First-principles data

subsurface interstitial O under the Ir(111) surface, the most weakly bound atom of an adsorbed layer of 15.5 O atoms/nm² (9 per cell), with the others left on the surface, most stable site 2.15 to 4.3 Å deep by rev-vdW-DF2 => lowest of the three vibrational frequencies of O (host atoms fixed) 640 cm⁻¹, middle of three vibrational eigenfrequencies with only the O atom free to move 645 cm⁻¹, ν_max(O) (highest of 3 modes, fixed host) 652 cm⁻¹
subsurface O_i in RuAl(100) (Al termination), the most weakly bound atom of an adsorbed layer of 9.8 O atoms/nm² (7 per cell), with the others left on the surface, most stable site up to 2.15 Å deep by rev-vdW-DF2 (remark: the layer reconstructs the surface, and other reconstructions may be lower; metastable, as a structure with a displaced host atom lies lower) => lowest of the three vibrational frequencies of O (host atoms fixed) 443 cm⁻¹, middle of three vibrational eigenfrequencies with only the O atom free to move 512 cm⁻¹, ν_max(O) (highest of 3 modes, fixed host) 661 cm⁻¹